DFT results

Crystal & Case & Theory & Remark & Result \\
\hline
surface reaction Rh(CH2CHCH2)3(ads) + H(ads) → Rh(CH2CHCH2)2(ads) + CH3CHCH2(ads) on the Si-terminated (011) surface of MnP-type RhSi (lattice parameters b < a < c) & - & rev-vdW-DF2 & the saddle is only one stage's, and another may be higher; the barrier may be too low, as DFT didn't follow the whole path; DFT didn't follow the whole path & Rh–C distance in the transition state, breaking bond 2.95 Å; C–H distance in the transition state, forming bond 1.21 Å; absolute value of the transition-state imaginary frequency, frozen slab 40 1/cm; net QTAIM charge on the adsorbate in the transition state -0.50 e; ZPE difference between transition state and initial state 0.00 eV \\
reaction RhCp(CO)2* → RhCp(CO)* + CO* on Rh(111) precovered with 3.8 NH per nm² & A = 1.57 nm² & rev-vdW-DF2 & - & Rh–C distance in the transition state, breaking bond 2.70 Å; absolute value of the transition-state imaginary frequency, frozen slab 70 1/cm; net QTAIM charge on the adsorbate in the transition state -0.19 e; ZPE difference between transition state and initial state -0.01 eV \\
surface reaction Rh(CH3C(O)CC(CH3)O)(CO)2(ads) → Rh(CO)2(ads) + CH3C(O)CC(CH3)O(ads) on RhAl(110) with mixed Al/Rh termination & - & rev-vdW-DF2 & - & Rh–C distance in the transition state, breaking bond 2.31 Å; absolute value of the transition-state imaginary frequency, frozen slab 27 1/cm; net QTAIM charge on the adsorbate in the transition state -1.90 e; ZPE difference between transition state and initial state 0.00 eV \\